DFT results

r2SCAN meta-GGA predicts that the neutral point defect Va$_{Co}$ in ZrCoSi$_3$ (Cmmm) (supercell of 50 atoms) has a density of states within about 0.4 eV of the Fermi level of 0.290 states/eV per atom.
r2SCAN+SOC gives the point defect Cd$_{Sb}$ in Au$_5$AgSb (P4/mmm) (1 in every 4 substituted) a density of states within about 0.4 eV of the Fermi level of 0.343 states/eV per atom.
HSE06 hybrid DFT predicts that C substituting for B in YPt6B2 (P-31m) (1 in 6) has a density of states within about 0.4 eV of the Fermi level of 0.247 states/eV per atom.
HSE06 hybrid DFT gives Ca3InNSb2 (Immm) a density of states within about 0.4 eV of the Fermi level of 0.075 states/eV per atom.
DFT-LDA gives PtNi$_5$GeSi$_5$ (Pm) a density of states within about 0.4 eV of the Fermi level of 0.287 states/eV per atom.
HSE06 hybrid DFT predicts that a neutral Ga vacancy in Ca4CuGa (I422) (24-atom cell) has a density of states within about 0.4 eV of the Fermi level of 0.673 states/eV per atom.
r2SCAN meta-GGA gives the point defect Fe$_{V}$ in L12 VRh$_3$ (1 in every 8 substituted) a density of states within about 0.4 eV of the Fermi level of 0.706 states/eV per atom, a spin polarisation near the Fermi level of 4.54 %, a net spin moment of the cell of 4.797 μB and a largest spin moment on one atom of 3.509 μB.
DFT-LDA gives the neutral point defect Va$_{Ag}$ in CaAgZnSi$_2$ (I$\bar{4}$m2) (supercell of 25 atoms) a density of states within about 0.4 eV of the Fermi level of 0.239 states/eV per atom.
DFT (PBEsol) gives the point defect Ta$_{Hf}$ (site 1 of 2) in Hf$_2$InTe$_4$ (P2/m) (1 in every 8 substituted) a density of states within about 0.4 eV of the Fermi level of 0.405 states/eV per atom.
HSE06 hybrid DFT predicts that a neutral Ga vacancy (4-fold site) in Ca2Ir4Ga3Al (P-4m2) (30-atom cell) has a density of states within about 0.4 eV of the Fermi level of 0.341 states/eV per atom.
DFT (PBEsol) predicts that Gd$_2$CuO$_4$ (Cmce) has a density of states within about 0.4 eV of the Fermi level of 0.192 states/eV per atom, a spin polarisation near the Fermi level of 32.47 % and a largest spin moment on one atom of 6.839 μB.
r2SCAN+rVV10 gives BaRhZn$_2$ (R3m) a density of states within about 0.4 eV of the Fermi level of 0.477 states/eV per atom.
MN12-SX predicts that Si substituting for Ir in Nb3Ir (Pm-3n) (25% Si) has a density of states within about 0.4 eV of the Fermi level of 0.605 states/eV per atom.
DFT-LDA predicts that the neutral point defect Va$_{Cu}$ in CuIn$_2$ (I4$_1$/acd) (supercell of 24 atoms) has a density of states within about 0.4 eV of the Fermi level of 0.339 states/eV per atom.
r2SCAN meta-GGA predicts that Sr substituting for Ba (18-fold site) in Ba3Ir4Ge16 (Fmmm) (1 in 6) has a density of states within about 0.4 eV of the Fermi level of 0.422 states/eV per atom.
r2SCAN+SOC gives the point defect Al$_{Ti}$ in A15 Ti$_3$Ir (1 in every 24 substituted) a density of states within about 0.4 eV of the Fermi level of 1.165 states/eV per atom.